DFT results

Formula  System  Theory  Remark  ¹⁷O NMR quadrupolar coupling parameter C_Q [MHz]  Asymmetry parameter of the nuclear quadrupole interaction
a-InGaZnO4 at a low density of 5.24 g/cm³  O atom (bonded to 2 In and 2 Zn; to 1 In, 1 Ga and 2 Zn without the defect; 3.17 Å from the defect) at an O vacancy holding one H (charge -1; as H on metal; the missing O was bonded to 2 In and 1 Zn; nearest metals In at 1.6 Å, In at 1.8 Å, Zn at 2.2 Å, Zn at 2.6 Å and In at 3.4 Å)  r²SCAN  such values missed their lab check; a learned potential made the glass; metals trap two of the electrons, and in HSE06 such forms are almost never as stable as charge +1  2.38  0.83